1. orthorhombic CdZn2S3 (space group Cmc21, #36): PBEsol theoretical lowest direct bandgap 1.701 eV
2. orthorhombic La2BaO4 (space group Cmcm, #63), under uniaxial strain of +1.5% in the [100] direction, other dimensions fixed: PBEsol theoretical lowest direct bandgap 2.647 eV
3. orthorhombic Bi2Ba2O5 (space group Ima2, #46): TASK theoretical lowest direct bandgap 2.671 eV
4. trigonal TlGeBiI6 (space group P312, #149), lattice parameters set to CsGeBiI6 values: HSE06 theoretical lowest direct bandgap 2.752 eV
5. orthorhombic CBr4 (space group Fdd2, #43): LDA theoretical lowest direct bandgap 2.623 eV
6. C13H10N4Te5 (space group C2), -1.5% biaxial strain in the (010) plane: r²SCAN+D4+SOC theoretical lowest direct bandgap 1.430 eV
7. antifluorite Mg2C, -1% strain applied along the [111] axis: M06-HF theoretical lowest direct bandgap 6.241 eV
8. BiScO3 (space group Pcca): revTPSS theoretical lowest direct bandgap 2.384 eV
9. monoclinic Sn2S3Se (space group C2/m, #12): rev-vdW-DF2 theoretical lowest direct bandgap 0.627 eV
10. tetragonal K2SF2Cl4 (space group I4/mmm, #139): HSE06 theoretical lowest direct bandgap 3.135 eV, direction-averaged hole mass m_h (harmonic mean) 1.606 m₀
11. tetragonal AgBa2SbO6 (space group I4/m, #87), -1.2% strain applied along the [001] axis: HLE17 theoretical lowest direct bandgap 0.944 eV
12. orthorhombic Sb4N6O (space group Pnnm, #58): HSE06 theoretical lowest direct bandgap 2.474 eV